LDA gives Mn3Pt intermetallic in P63/mmc, no. 194 a lattice constant a of 5.115 Å, a lattice constant c of 3.964 Å, a density of 13.31 g/cm³, a mean distance to the nearest neighbour of 2.380 Å and a shortest distance between two atoms of 2.322 Å.
PBE+D3(BJ) gives the Bi_Te defect (site 1 of 4) in WMoS2Te2 in P3m1, no. 156 (1 in 12) a lattice constant a of 3.315 Å, a lattice constant c of 25.76 Å, a mean distance from the doped site to its 3 nearest neighbours of 2.878 Å and a change in volume per atom of -0.106 %.
PBEsol gives Bi substituting for Hf in HfZrO4 in P-4m2 (25% Bi) a lattice constant a of 3.610 Å, a lattice constant c of 5.242 Å, a mean distance from the doped site to its 4 nearest neighbours of 2.210 Å and a change in volume per atom of 3.321 %.
LDA gives the Be_B defect in InB2N3 in P63/mcm, no. 193 (1 in 12) a lattice constant a of 4.878 Å, a lattice constant c of 6.860 Å, a mean distance from the doped site to its 3 nearest neighbours of 1.604 Å and a change in volume per atom of -0.371 %.
PBE predicts that the B_C defect (next to 3 Si and 1 Sn) in Sn2Si3C4Ge in P3m1, no. 156 (1 in 16) has a lattice constant a of 3.441 Å, a lattice constant c of 14.52 Å, a mean distance from the doped site to its 4 nearest neighbours of 2.115 Å and a change in volume per atom of 0.645 %.
PBE gives In5As3Sb2 in Imm2, no. 44 a lattice constant a of 4.511 Å, a lattice constant b of 22.53 Å, a lattice constant c of 6.334 Å, a density of 5.377 g/cm³, a mean distance to the nearest neighbour of 2.712 Å and a shortest distance between two atoms of 2.675 Å.
PBE+D3(BJ) gives the I_Te defect in InGaSeTe in R3m, no. 160 (under -1.5% of biaxial strain in the (0001) plane (on the ordered crystal's own axes), 14.3% I) a lattice constant a of 3.999 Å, a lattice constant c of 25.09 Å, a mean distance from the doped site to its 3 nearest neighbours of 2.829 Å and a change in volume per atom of 0.179 %.
PBE predicts that In substituting for Zn in BeZnSe2 in I-42d (1 in 8) has a lattice constant a of 5.540 Å, a lattice constant c of 10.83 Å, a mean distance from the doped site to its 4 nearest neighbours of 2.722 Å and a change in volume per atom of 2.642 %.
PBE gives the N_O defect in copper(I) oxide (Cu2O) in Cmme, no. 67 (under +2.4% of biaxial strain in the (110) plane, 12.5% N) (remark: doubtful) a lattice constant a of 5.797 Å.
PBE predicts that the S_N defect (site 3 of 4) in scandium indium nitride (Sc4In3N7) in C2/m, no. 12 (1 in 14) has a lattice constant a of 10.44 Å, a lattice constant b of 4.653 Å, a lattice constant c of 7.368 Å, a mean distance from the doped site to its 6 nearest neighbours of 2.525 Å and a change in volume per atom of 4.050 %.
PBEsol predicts that platinum germanide (PtGe4) in P4/nbm, no. 125 has a lattice constant a of 6.016 Å, a lattice constant c of 4.858 Å, a density of 9.173 g/cm³, a mean distance to the nearest neighbour of 2.593 Å and a shortest distance between two atoms of 2.593 Å.
r2SCAN predicts that Ge5Si2C5 in Pm, no. 6 has a lattice constant a of 5.849 Å, a lattice constant b of 3.309 Å, a lattice constant c of 8.177 Å, a density of 5.030 g/cm³, a mean distance to the nearest neighbour of 1.891 Å and a β of the conventional cell of 90.76 °.
PBE gives the Li_Mg defect in magnesium iron boride (MgFeB4) in P6/mmm, no. 191 (1 in 4) a lattice constant a of 2.987 Å, a lattice constant c of 6.625 Å, a mean distance from the doped site to its 12 nearest neighbours of 2.490 Å and a change in volume per atom of -0.858 %.
PBEsol gives mercury indium telluride (Hg5In2Te8) in I-4m2, no. 119 a lattice constant a of 9.132 Å and a lattice constant c of 12.44 Å.
PBE gives the Co_Ga defect in scandium gallium nitride (Sc3GaN4) in R-3m, no. 166 (1 in 4) a lattice constant a of 3.163 Å, a lattice constant c of 30.26 Å, a mean distance from the doped site to its 6 nearest neighbours of 2.120 Å and a change in volume per atom of -1.502 %.
PBE gives the Ge_Si defect (6-fold site) in SnSi3O8 in Immm, no. 71 (1 in 12) a lattice constant a of 5.713 Å, a lattice constant b of 6.145 Å, a lattice constant c of 6.347 Å, a mean distance from the doped site to its 6 nearest neighbours of 1.914 Å and a change in volume per atom of 1.185 %.
PBEsol gives Pb substituting for Ag in Ag2MnSiO4 in P-3m1 (under +3% of biaxial strain in the (0001) plane (on the ordered crystal's own axes), 12.5% Pb) a lattice constant a of 2.845 Å, a lattice constant c of 15.68 Å, a mean distance from the doped site to its 8 nearest neighbours of 2.857 Å and a change in volume per atom of -0.979 %.
PBEsol predicts that Ge substituting for Si in ZrVCoSi2 in I-4m2 (10% Ge) has a lattice constant a of 3.726 Å, a lattice constant c of 10.38 Å, a mean distance from the doped site to its 5 nearest neighbours of 2.394 Å and a change in volume per atom of 0.614 %.
PBE gives the Zr_In defect in indium gallium aluminum oxide (In2GaAlO6) in P-6m2, no. 187 (1 in 6) a lattice constant a of 3.353 Å, a lattice constant c of 12.03 Å, a mean distance from the doped site to its 6 nearest neighbours of 2.164 Å and a change in volume per atom of 0.874 %.
PBEsol gives AgAl6 in C2/m a lattice constant a of 8.764 Å, a lattice constant b of 4.053 Å and a lattice constant c of 6.501 Å.
PBEsol predicts that indium gallium antimonide (InGaSb2) in C2, no. 5 has a lattice constant a of 14.10 Å, a lattice constant b of 6.295 Å, a lattice constant c of 8.963 Å and a β of the conventional cell of 108.3 °.
PBE+D3(BJ) gives the Cl_Se defect (site 4 of 6) in Hf4SSe6Te in Pm, no. 6 (1 in 12) a lattice constant a of 6.412 Å, a lattice constant b of 3.692 Å, a lattice constant c of 12.34 Å, a mean distance from the doped site to its 3 nearest neighbours of 2.671 Å and a change in volume per atom of -0.824 %.
In experiments on NbSnS2 (P63/mmc), a = 3.324, c = 17.37 Å (hexagonal, Sn-intercalated NbS2). PBE predicts that niobium tin sulfide (NbSnS2) in P63/mmc, no. 194 has a lattice constant a of 3.346 Å and a lattice constant c of 17.55 Å.
r2SCAN predicts that the Mo_Nb defect in hafnium tantalum niobium carbide (HfTaNbC3) in I4mm, no. 107 (1 in 5) has a lattice constant a of 3.195 Å, a lattice constant c of 13.54 Å, a mean distance from the doped site to its 6 nearest neighbours of 2.273 Å and a change in volume per atom of -0.396 %.